We ran PBEsol on HSE06 geometries on the model's 4 Ga atoms bonded to three O and one N in the amorphous SiO2 in a stack of SiO2 on polar-face Al0.25Ga0.75N (remark: atoms' shifts narrowly missed their lab check; one small model of the interface; includes this model's interface dipole) and found that its mean initial-state Ga 2p binding energy shift relative to the average in the Al0.25Ga0.75N interior is -0.63 eV, its minimum initial-state ΔBE(Ga 2p) vs. mean line in the Al0.25Ga0.75N interior is -0.85 eV and its maximum initial-state Ga 2p binding energy with the mean line inside the Al0.25Ga0.75N taken as zero is -0.29 eV. We ran PBEsol on HSE06 geometries on the model's 78 Ga atoms bonded to four N in the GaN in a stack of Si3N4/GaN(1-100) stack (remark: atoms' shifts narrowly missed their lab check; one small model of the interface) and found that its mean initial-state Ga 2p binding energy shift relative to the average in the GaN interior is 0.05 eV, its minimum initial-state ΔBE(Ga 2p) vs. mean line in the GaN interior is -0.28 eV and its maximum initial-state Ga 2p binding energy with the mean line inside the GaN taken as zero is 0.47 eV.